First-principles data

orthorhombic Pt2HgSb (Pbcm, orthorhombic) by r2SCAN -> density 14.37 g/cm³, signed distance to the hull of all other phases (positive above) -15 meV/atom, crystal binding energy relative to isolated atoms 3.88 eV/atom, electronic DOS g(EF) 0.30 per eV per atom
Ta9C5 (R-3m) by PBEsol -> density 15.12 g/cm³, signed distance to the hull of all other phases (positive above) 23 meV/atom, electronic DOS g(EF) 0.29 per eV per atom
cubic RbTaN2 (Fd-3m, cubic) by r2SCAN -> density 5.64 g/cm³, crystal binding energy relative to isolated atoms 5.63 eV/atom
trigonal CaBeO2 (P3121, trigonal) by r2SCAN -> density 3.21 g/cm³, signed distance to the hull of all other phases (positive above) 33 meV/atom, crystal binding energy relative to isolated atoms 5.96 eV/atom
cubic CsSrAsO3 (P213, cubic) by r2SCAN -> density 4.22 g/cm³, signed distance to the hull of all other phases (positive above) -2 meV/atom, crystal binding energy relative to isolated atoms 4.48 eV/atom
cubic LiAu2Sn (Fm-3m, cubic) by r2SCAN -> density 11.92 g/cm³, signed distance to the hull of all other phases (positive above) 19 meV/atom, crystal binding energy relative to isolated atoms 3.27 eV/atom, electronic DOS g(EF) 0.27 per eV per atom
CaNi2Al8 (Pbam) by r2SCAN -> density 3.50 g/cm³, signed distance to the hull of all other phases (positive above) -7 meV/atom, crystal binding energy relative to isolated atoms 4.05 eV/atom, electronic DOS g(EF) 0.31 per eV per atom
Hf2TiGeO8 (I-42m) by r2SCAN -> density 8.14 g/cm³, crystal binding energy relative to isolated atoms 6.77 eV/atom
hexagonal HfAu2 (P6222, hexagonal) by r2SCAN -> density 17.03 g/cm³, signed distance to the hull of all other phases (positive above) 19 meV/atom, crystal binding energy relative to isolated atoms 4.98 eV/atom, electronic DOS g(EF) 0.19 per eV per atom
SnO (P213) by r2SCAN+rVV10 -> density 6.33 g/cm³, signed distance to the hull of all other phases (positive above) 153 meV/atom, crystal binding energy relative to isolated atoms 4.47 eV/atom; vs observed: SnO (P4/nmm): cohesive energy 833 kJ/mol (heats of formation); SnO (tetragonal, P4/nmm): density 6.45 g/cm³ (298 K)
trigonal ScIn3S6 (P-31c, trigonal) by r2SCAN -> density 2.99 g/cm³, signed distance to the hull of all other phases (positive above) 89 meV/atom, crystal binding energy relative to isolated atoms 3.93 eV/atom
tetragonal TlCuO (I4/mmm, tetragonal) by r2SCAN+U -> density 8.34 g/cm³, signed distance to the hull of all other phases (positive above) 35 meV/atom
tetragonal Mg5Bi2Sb8 (I4122, tetragonal) by r2SCAN+rVV10 -> density 5.38 g/cm³, signed distance to the hull of all other phases (positive above) 67 meV/atom, crystal binding energy relative to isolated atoms 2.65 eV/atom
hexagonal Ca2GaSiAs (P63/mmc, hexagonal) by HSE06 -> density 3.41 g/cm³, signed distance to the hull of all other phases (positive above) 53 meV/atom
Ba3Sr3Ag4Te14 (P-3) by r2SCAN+rVV10 -> density 6.00 g/cm³, signed distance to the hull of all other phases (positive above) 25 meV/atom, crystal binding energy relative to isolated atoms 3.56 eV/atom
La3Ni (Pnma) by PBEsol -> density 7.00 g/cm³, signed distance to the hull of all other phases (positive above) 7 meV/atom, electronic DOS g(EF) 1.07 per eV per atom
rhombohedral BeW6O12 (R3, rhombohedral) by PBEsol -> density 9.39 g/cm³, signed distance to the hull of all other phases (positive above) 16 meV/atom
monoclinic Cs2Cd5SnSe8 (Cc, monoclinic) by r2SCAN+rVV10 -> density 5.12 g/cm³, signed distance to the hull of all other phases (positive above) 0 meV/atom, crystal binding energy relative to isolated atoms 2.96 eV/atom
orthorhombic Nd2BiTe4 (Imma, orthorhombic) by r2SCAN+rVV10 -> density 6.58 g/cm³, signed distance to the hull of all other phases (positive above) 135 meV/atom, electronic DOS g(EF) 0.40 per eV per atom
cubic Ba2BiCdO6 (Fm-3m, cubic) by r2SCAN -> density 7.45 g/cm³, signed distance to the hull of all other phases (positive above) 66 meV/atom, crystal binding energy relative to isolated atoms 4.28 eV/atom, electronic DOS g(EF) 0.35 per eV per atom
orthorhombic HfNbC (Pmn21, orthorhombic) by r2SCAN -> density 10.35 g/cm³, signed distance to the hull of all other phases (positive above) 102 meV/atom, crystal binding energy relative to isolated atoms 7.44 eV/atom, electronic DOS g(EF) 0.35 per eV per atom
LiZrNiIn (F-43m) by r2SCAN -> density 7.17 g/cm³, signed distance to the hull of all other phases (positive above) 15 meV/atom, crystal binding energy relative to isolated atoms 4.04 eV/atom
hexagonal WReB8 (P-6m2, hexagonal) by r2SCAN -> density 9.33 g/cm³, signed distance to the hull of all other phases (positive above) 43 meV/atom, crystal binding energy relative to isolated atoms 6.72 eV/atom, electronic DOS g(EF) 0.15 per eV per atom
tetragonal Lu2Pt2BiSb (I-42d, tetragonal) by r2SCAN+rVV10 -> density 12.78 g/cm³, signed distance to the hull of all other phases (positive above) 0 meV/atom, crystal binding energy relative to isolated atoms 5.66 eV/atom, electronic DOS g(EF) 0.01 per eV per atom
cubic MoRu2Zn (Fm-3m, cubic) by HSE06 -> density 10.90 g/cm³, signed distance to the hull of all other phases (positive above) -72 meV/atom
trigonal MgGe3O6 (P312, trigonal) by r2SCAN -> density 4.55 g/cm³, signed distance to the hull of all other phases (positive above) 66 meV/atom, crystal binding energy relative to isolated atoms 4.97 eV/atom
tetragonal Na5Tb4Si4O16F (I-4, tetragonal) by r2SCAN -> density 5.20 g/cm³, signed distance to the hull of all other phases (positive above) -8 meV/atom
MgBeSe2 (I-42d) by r2SCAN -> density 3.72 g/cm³, signed distance to the hull of all other phases (positive above) 44 meV/atom, crystal binding energy relative to isolated atoms 3.80 eV/atom
trigonal ScGa3S6 (P31, trigonal) by r2SCAN -> density 3.24 g/cm³, signed distance to the hull of all other phases (positive above) 64 meV/atom, crystal binding energy relative to isolated atoms 4.12 eV/atom
monoclinic Ca2Y2Sc2ZrTiO12 (Pc, monoclinic) by r2SCAN -> density 4.64 g/cm³, signed distance to the hull of all other phases (positive above) 14 meV/atom, crystal binding energy relative to isolated atoms 6.93 eV/atom
WRe2C (P-6m2) by r2SCAN -> density 18.55 g/cm³, crystal binding energy relative to isolated atoms 7.55 eV/atom, electronic DOS g(EF) 0.586 per eV per atom
trigonal LuBeAsTe (P3m1, trigonal) by r2SCAN -> density 7.10 g/cm³, signed distance to the hull of all other phases (positive above) 137 meV/atom, crystal binding energy relative to isolated atoms 4.26 eV/atom